First-principles data

Compound  System  Method  Surface preparation energy (distortion to the adsorption geometry) [eV]  Adsorbate contribution to the deformation energy [eV]  Interaction energy of adsorbate and substrate frozen in their adsorbed geometries [eV]  Nonlocal vdW term of the adsorption energy [eV]
RuCp2 adsorbed on Ru(0001), with a full layer of H in fcc hollows  undissociated, 0.99 molecules/nm²  r2SCAN+rVV10  0.00  0.00  -0.60  -0.50